HfIr₂ (I4₁/amd, No. 141) / r2SCAN meta-GGA / principal EFG component Vzz at the Hf site -4.53 ×10²¹ V/m² / ηQ(Hf) 0.07 / magnitude of CQ(Hf) 369 MHz / max. NQR freq. (Hf) 79.0 MHz
Mg₂AgAu (P4/mmm, No. 123) / r2SCAN meta-GGA / principal EFG component Vzz at the Au site 4.72 ×10²¹ V/m² / ηQ(Au) 0.00 / magnitude of CQ(Au) 62.4 MHz / max. NQR freq. (Au) 31.2 MHz
Mg2IrAl3 (R-3m) / r2SCAN meta-GGA / principal EFG component Vzz at the Ir site -6.01 ×10²¹ V/m² / ηQ(Ir) 0.00
Mg3MnIr2 (Fd-3m) / r2SCAN meta-GGA / principal EFG component Vzz at the Ir site -8.97 ×10²¹ V/m² / ηQ(Ir) 0.21 / magnitude of CQ(Ir) 177 MHz / max. NQR freq. (Ir) 89.2 MHz
Au2HfIn (P4/mmm) / r2SCAN meta-GGA / principal EFG component Vzz at the Au site -2.33 ×10²¹ V/m² / ηQ(Au) 0.00 / magnitude of CQ(Au) 30.9 MHz / max. NQR freq. (Au) 15.4 MHz / principal EFG component Vzz at the Hf site 9.78 ×10²¹ V/m²
Sc₃Ir₂CuAl₃ (P6̄2m, No. 189) / r2SCAN meta-GGA / principal EFG component Vzz at the Ir site 29.7 ×10²¹ V/m² / ηQ(Ir) 0.00
La₂RuIrGe₄ (Amm2, No. 38) / r2SCAN meta-GGA / principal EFG component Vzz at the Ir site -4.73 ×10²¹ V/m² / ηQ(Ir) 0.06
Li₂IrCuH₆ (P3̄m1, No. 164) / r2SCAN meta-GGA / principal EFG component Vzz at the Ir site 7.48 ×10²¹ V/m² / ηQ(Ir) 0.00
Sc₆AuP₂Se₃ (C2/m, No. 12) / r2SCAN meta-GGA / principal EFG component Vzz at the Au site 13.5 ×10²¹ V/m² / ηQ(Au) 0.84 / magnitude of CQ(Au) 179 MHz / max. NQR freq. (Au) 99.5 MHz
FeNi₄Pt (Cmmm, No. 65) / r2SCAN meta-GGA / principal EFG component Vzz at the Pt site -0.67 ×10²¹ V/m² / ηQ(Pt) 0.33
FeIr₂ (I4/mmm, No. 139) / r2SCAN meta-GGA / principal EFG component Vzz at the Ir site 3.91 ×10²¹ V/m² / ηQ(Ir) 0.30 / magnitude of CQ(Ir) 77.1 MHz / max. NQR freq. (Ir) 39.1 MHz
MnRh4Ir (Cmmm) / r2SCAN meta-GGA / principal EFG component Vzz at the Ir site -6.32 ×10²¹ V/m² / ηQ(Ir) 0.22